Calculated properties

Crystal; Space group; System; Method; WF [eV]
La₆S₂Se₃Si(001); C2/m; top layer La, then Se, La and Si; r2SCAN+rVV10; 2.74
CaCo2Ga3; Cmcm; (100) surface, ending in CaGa over Ga; r2SCAN; 3.56
Ag₄InP₁₀(10-14); R3m; top layer 3 P, then In; r2SCAN; 5.26
BGdNi₄(0001); P6/mmm; top layer 3 Ni, then GdB₂; r2SCAN; 4.87
Y3RuPd2; P4/mmm; (001) surface, ending in Pd over Y; r2SCAN; 4.47
HoCuAl; P-62m; (10-10) surface, ending in Ho over Cu; r2SCAN; 3.17
MgTaCoIr; F-43m; (111) surface, ending in half a plane of Co over Ta; r2SCAN; 3.86
orthorhombic Ba₂Cu₃O₇Tm(010); -; top layer Cu₃O₄, then Ba₂TmO₃; r2SCAN; 6.24